Simulation summary

HSE06 predicts that the Ca$_{\mathrm{In}}$ defect in tetragonal InAlP$_2$ (P-4m2, #115) (remark: a further charge may be stable; not checked against measurements) has a most positive stable charge state of 0.00 e and a minimum stable charge state of -1 e. r2SCAN+rVV10 predicts that a surface O atom (bonded to Si, and to Al of the adsorbate; level with the adsorbate-free surface's top heavy atom) beside reacted Al(NMe2)3 (turned into C6H20AlN3 (with H2 from the slab, on O)) on alpha-quartz SiO$_2$(0001) bearing 9.7 geminal silanol groups per square nanometer (surface concentration Γ = 0.70 nm⁻²) (remark: other products may be lower) has an O-Si bond distance of 1.61 angstrom and a distance from surface O to the bonded Al atom of the adsorbate of 1.71 angstrom. r2SCAN+rVV10 predicts that H-covered ZrN(100) at a coverage of 2.4 H atoms/nm², starting from the clean surface (periodic surface cell, 0.84 nm² in area) has a ⟨q$_{Bader}$⟩ before modification, surface Zr sites taking up 1 added H of 1.99 e, a mean Bader charge of surface Zr bonded to 1 added H, after modification of 2.15 e, a starting mean length of the surviving Zr–N back bonds at surface Zr to which 1 added H will be bonded of 2.268 angstrom and a mean Zr–N back-bond length after modification, intact back bonds of surface Zr bonded to 1 added H of 2.321 angstrom. TASK predicts that Sc on Hf's site near the interface of monoclinic HfO2(001) on amorphous SiO2 (1.1 Å into monoclinic HfO$_2$ from interface 2, site bonded to 7 O) (remark: one site in one model; involves a charge at which the stack's own anions bond to each other; the same calculation in HSE06 missed its lab check) has a thermodynamic transition level ε(+1/-1) referenced to the valence band maximum of monoclinic HfO$_2$ of 0.36 eV.